Computed values

## CO2 [Cmce]
HSE06 results
remark: doubtful: it includes the strain energy of another functional's geometry
relative energy E_rel (reference: R-3c structure): -1.59 meV/atom

## monoclinic Ga2O3
SCAN results
remark: doubtful: it includes the strain energy of another functional's geometry
relative energy E_rel (reference: R-3c structure): -10.30 meV/atom

## cubic perovskite RbPbCl3
MACE-MPA-0 (machine-learned potential) results
relative energy E_rel (reference: R-3c structure): 34.26 meV/atom

## N [P42/mnm]
PET-MAD-S 1.6+D3(BJ) (machine-learned potential) results
relative energy E_rel (reference: R-3c structure): 7.34 meV/atom

## Ni3C [P6322]
OFR2 results
remark: doubtful: it includes the strain energy of another functional's geometry
relative energy E_rel (reference: R-3c structure): 1.09 meV/atom

## Ag2F3 [P4/mmm]
LDA (VWN) results
remark: doubtful: it includes the strain energy of another functional's geometry
relative energy E_rel (reference: R-3c structure): 80.45 meV/atom

## BiNiO3 [Imma]
WC results
remark: doubtful: it includes the strain energy of another functional's geometry
relative energy E_rel (reference: R-3c structure): -1.34 meV/atom

## KBe2BO3F2 [R32], input symmetry: R32, No. 155
r2SCAN results
relative energy E_rel (reference: R-3c structure): 0.00 meV/atom